- MgCu2SiSe3Te (Cm), (010) surface, 4.1 Å film: PBEsol EA 3.82 eV
- hexagonal Ga3PdCa3Ge2 (P-62m, No. 189), (10-10)-oriented surface, 17.9 Å film: MS-PBEl WF 2.90 eV